Calculated properties

rev-vdW-DF2 run on C6Nb3Si2W in P3m1, No. 156, neutral Si monovacancy (site 1 of 2), 36 atoms per supercell finished: near-Fermi-level density of states (DOS, window half-width ≈ 0.4 eV) = 0.466 states/eV per atom
LDA run on CoHfNi4 in F-43m, No. 216, neutral Co monovacancy, 24 atoms per supercell finished: near-Fermi-level density of states (DOS, window half-width ≈ 0.4 eV) = 1.276 states/eV per atom, spin polarization near E_F = -38.09 %, total spin moment per cell = 5.839 μB, max. atomic spin moment m_s = 1.383 μB